| Compound | Symmetry | Method | Average volume per atom [Å3/atom] |
|---|---|---|---|
| Cs3Co2O5 | P212121 | r2SCAN+U | 20.6 |
| Ca2 Mn1 O3 | Immm | r2SCAN+U | 12.8 |